Computed values

r²SCAN gives monoclinic Sc2SiTe5Y3 (C2/m) an electronic DOS in a window of about ±0.4 eV centered on the Fermi energy of 0.302 states/eV per atom.
r2SCAN-L predicts that monoclinic SeSn2TaTe7V (Pm) has a theoretical band gap of 0.00 eV.